DFT results

[transition-state theory on ωB97M-V//r²SCAN+rVV10 (no better than guessing on published processes)] Si0.5Ge0.5(100)-(2×1), with one H on each dimer atom versus amorphous SiO2 with 4.1 OH per nm², initial uptake of SiHCl3 with no inhibitor, gas-phase precursor at a pressure of 10 Pa (remark: r2SCAN+rVV10 missed its lab check on sticking probabilities; first steps on ideal surfaces, not a film's selectivity; one patch of a glass that a learned potential made; the limits are for a further step that takes 1 s or no time; the slab has a lower form; this approach missed its lab check on selectivity; uptake on H-terminated SiGe may be too high): lower limit of log10 of the uptake-rate selectivity for H-terminated SiGe over SiO₂ at 400 °C = -8.2, lower limit of log10 of the uptake-rate selectivity for H-terminated SiGe over SiO₂ at 500 °C = -6.8, lower limit of log10 of the uptake-rate selectivity for H-terminated SiGe over SiO₂ at 600 °C = -5.8, upper limit at 400 °C of the common logarithm of the rate of uptake on SiGe with H termination normalised to that on SiO₂ = -5.7, upper limit at 500 °C of the common logarithm of the rate of uptake on SiGe with H termination normalised to that on SiO₂ = -4.7, upper limit at 600 °C of the common logarithm of the rate of uptake on SiGe with H termination normalised to that on SiO₂ = -3.9